Computed values

1. TaW4 (#87): PET-OMat-S (machine-learned potential) enthalpy of formation -0.1 eV per atom
2. V4Fe4Co (I4/mmm): GGA-PBEsol (remark: doubtful: it relaxed to a cell whose proportions differ from the given one's by over 8%) enthalpy of formation -0.1 eV per atom
3. Ba2Sr4N3H3 (#12), +0.5% (010) biaxial strain: HSE03 (remark: doubtful) mh* (harmonic average over directions) 1.746 mₑ
4. Ag2SiSeTe2 (#36), -0.8% (100) biaxial strain: PET-OMat-S+D3(BJ) (machine-learned potential) E(ε) − E(0) 0.487 meV atom⁻¹, average in-plane stress (tensile positive) -0.328 GPa
5. Ca5Pt2Sn (#140): WC (remark: doubtful: it includes the strain energy of another functional's geometry) enthalpy of formation -0.8 eV per atom
6. CdI3 (#5): rev-vdW-DF2 energy at which optical absorption first reaches 10 per micrometre 2.221 eV, reflectance at 589 nm 27.77 %, real part of the complex refractive index at 589 nm 3.216, imaginary part of the refractive index at 589 nm 0.186, real part of the complex refractive index at 193 nm 2.160, imaginary part of the refractive index at 193 nm 1.222
7. Ti2VPtN (#123), -1.5% (110) biaxial strain: r²SCAN out-of-plane strain ε⊥ for the (110) orientation 1.135 %
8. K5FeO4 (#59): PBE+U lattice parameter a 7.893 angstrom, b 8.338 angstrom, c 6.274 angstrom
9. MgCd2Zn4Te7 (R3m), +1.5% biaxial strain in the (0001) plane: GGA-PBEsol mh* (harmonic average over directions) 0.224 mₑ, E(ε) − E(0) 3.223 meV atom⁻¹, average in-plane stress (tensile positive) 1.188 GPa
10. NbWMoSe6 (#8), at 1 GPa: r²SCAN+D3(BJ) lattice parameter a 12.71 angstrom, b 3.352 angstrom, c 9.986 angstrom, density 7.662 g/cm3, avg. NN distance rNN 2.530 angstrom, shortest bond length from Mo to its first coordination sphere 2.525 angstrom
11. Cd2HgZnSeTe3 (#25): GGA-PBEsol theoretical minimum direct band gap 0.193 eV
12. N (Immm), at 1.5 GPa: rev-vdW-DF2 energy at which optical absorption first reaches 10 per micrometre 7.574 eV, reflectance at 589 nm 4.370 %, real part of the complex refractive index at 589 nm 1.529, imaginary part of the refractive index at 589 nm 0.000, real part of the complex refractive index at 193 nm 1.791, imaginary part of the refractive index at 193 nm 0.000; vs experimental value: N2 (solid) at ambient pressure: refractive index 1.22 (4 K)
13. TiTa2VC4 (#160): GGA-PBEsol enthalpy of formation -0.7 eV per atom
14. TlZnI3 (#12): r²SCAN+rVV10 cell volume per atom 38 Å³ per atom
15. W2SnTe4Se2 (#156): rVV10 D(E) averaged from about 0.2 eV below to about 0.2 eV above EF 0.261 states/eV per atom
16. MgMoN2 (P63/mmc), +3% shear strain between [11-20] and [0001]: mTASK theoretical bandgap energy 0.9 eV
17. P4SO6 (P21/c): r²SCAN+rVV10 cell volume per atom 16 Å³ per atom
18. GaAl2P3 (#9), under uniaxial strain of +2% in the [100] direction: GGA-PBEsol cell volume per atom 21 Å³ per atom
19. Ir3Fe3Cu2 (Cmmm), -3.6% biaxial strain in the (001) plane: GGA-PBEsol maximum first-shell bond length around copper 2.653 angstrom, out-of-plane strain ε⊥ for the (001) orientation 4.061 %
20. Mo3SSe5 (#8), +1.5% (001) biaxial strain: rev-vdW-DF2 (remark: doubtful) effective mass of electrons 0.64 mₑ
21. LiGe2P3 (Imm2): GGA-PBEsol lowest optical phonon frequency at Γ (imaginary shown as negative) 64.88 cm-1
22. SbSeO (I4/mmm): r²SCAN density 6.241 g/cm3, avg. NN distance rNN 2.308 angstrom, lattice parameter a 3.880 angstrom, c 15.32 angstrom, ⟨d⟩ from the Sb site to its 4 NNs 2.292 angstrom
23. Hf2Sn3S10 (C2/m): r²SCAN+D3(BJ) density 5.007 g/cm3, avg. NN distance rNN 2.546 angstrom, lattice parameter a 13.38 angstrom, b 3.636 angstrom, c 14.11 angstrom, lattice angle β of the conventional cell 92.56 °
24. TiS (#187), at 4 GPa: LAK D(E) averaged from about 0.2 eV below to about 0.2 eV above EF 0.146 states/eV per atom